Computed values

1. 6H-ZnS(10-10), 10.9 Å film: WC (remark: doubtful: it includes the strain energy of another functional's geometry) surface energy 0.8 J/m2
2. ordered In0.2Ga0.8Sb(11-20) (space group R3m, no. 160), 6.7 Å film: PET-OMat-S (machine-learned potential) surface energy 0.4 J/m2
3. NiCu(100) (space group C2/m, no. 12), 16.2 Å film: vdW-DF-C09 (remark: doubtful: it includes the strain energy of another functional's geometry) surface energy 2.4 J/m2
4. Mn3Ge(0001) (space group P63/mmc, no. 194), 8.3 Å film: DFT (PBE) surface energy 1.9 J/m2
5. 3R-CuInO2(11-20), 5.0 Å film: DFT (PBE) surface energy 0.9 J/m2
6. HfTaC2(110) (space group P4/mmm, no. 123), 6.8 Å film: PET-OMAD-S (machine-learned potential) surface energy 1.8 J/m2
7. CuPt-ordered GaP0.5As0.5(11-20) (space group R3m, no. 160), 6.0 Å film: PBE+D3 (remark: doubtful: it includes the strain energy of another functional's geometry) surface energy 0.9 J/m2
8. HfTiSi2 (space group Pmn21), (100) surface, 3.7 Å film: PET-OMat-S (machine-learned potential) surface energy 1.9 J/m2
9. anti-CdCl2-type Cs2O (space group R-3m), (11-20) surface, 6.2 Å film: BLYP surface energy 0.2 J/m2
10. WC-type VN(11-20), 8.2 Å film: DFT (PBE) surface energy 3.2 J/m2
11. KScBr4 (space group Cmmm), (010) surface, 10.6 Å film: DFT (PBE) surface energy 0.0 J/m2
12. TiNbC (space group P3m1), (11-20) surface, 7.7 Å film: DFT (PBEsol) (remark: doubtful: it includes the strain energy of another functional's geometry) surface energy 3.0 J/m2
13. rock-salt TaC (space group Fm-3m), (001) surface, 13.3 Å film: DFT (PBE) (remark: doubtful: it includes the strain energy of another functional's geometry) surface energy 1.4 J/m2; vs experiment: TaC (phase not stated): mean surface energy 1.29 J/m² (1373 K)
14. TaNbO5 (space group P21/m), (010) surface, 5.7 Å film: r2SCAN meta-GGA (remark: doubtful: it includes the strain energy of another functional's geometry) surface energy 0.8 J/m2
15. rutile SnO2(100) (space group P42/mnm, no. 136), 9.5 Å film: SevenNet-0 (machine-learned potential) surface energy 1.0 J/m2
16. PtNiGe2(010) (space group P21/m, no. 11), 5.4 Å film: DFT-LDA surface energy 1.8 J/m2
17. ordered W0.6Mo0.4(010) (space group Fmmm, no. 69), 4.5 Å film: PET-OMat-S (machine-learned potential) surface energy 2.9 J/m2
18. SiO2(010) (space group Pna21, no. 33), 10.6 Å film: BKS (force field) (remark: doubtful) surface energy 2.8 J/m2; vs experiment: SiO2 (phase not stated): mean surface energy 0.287 J/m²
19. Si2GeN4(010) (space group P21/m, no. 11), 5.9 Å film: DFT-LDA (remark: doubtful: it includes the strain energy of another functional's geometry) surface energy 2.8 J/m2
20. InGaAlP3 (space group P3m1), (11-20) surface, 5.9 Å film: DFT (PBEsol) surface energy 0.8 J/m2
21. wurtzite InAs(11-20), 4.4 Å film: SevenNet-l3i5 (machine-learned potential) surface energy 0.4 J/m2; vs experiment: InAs (F-43m): surface energy 0.43 J/m² (single crystal, (110) face, indentation)
22. C11b Hf2Cu(110), 11.0 Å film: DFT (PBE) (remark: doubtful: it includes the strain energy of another functional's geometry) surface energy 1.9 J/m2
23. NaSn2(100) (space group Fmmm, no. 69), 9.3 Å film: DFT (PBE) (remark: doubtful: it includes the strain energy of another functional's geometry) surface energy 0.2 J/m2
24. Ti2CN(10-10) (space group R-3m, no. 166), 4.3 Å film: DFT (PBE) (remark: doubtful: it includes the strain energy of another functional's geometry) surface energy 3.3 J/m2
25. neighborite (NaMgF3), (001) surface, 10.7 Å film: r2SCAN+rVV10 surface energy 0.9 J/m2
26. MnFePdNi (space group P4mm), (110) surface, 7.6 Å film: DFT (PBEsol) surface energy 2.1 J/m2
27. LiAgTa2Te6(010) (space group C2/m, no. 12), 7.3 Å film: PET-OMAD-S (machine-learned potential) surface energy 0.7 J/m2
28. InSb(001) (space group Pa-3, no. 205), 4.0 Å film: DFT (PBEsol) surface energy 0.3 J/m2
29. NaCl-type CdSe(110), 9.9 Å film: PET-MAD-S 1.6 (machine-learned potential) surface energy 0.6 J/m2
30. AlH3(11-20) (space group R-3c, no. 167), 11.2 Å film: PET-MAD-S 1.6 (machine-learned potential) surface energy 0.7 J/m2
31. AuGaTe2(11-20) (space group P3m1, no. 156), 8.8 Å film: optB88-vdW (remark: doubtful: it includes the strain energy of another functional's geometry) surface energy 0.0 J/m2
32. MoPt2-type VNi2(010), 8.9 Å film: MACE-MPA-0 (machine-learned potential) surface energy 2.9 J/m2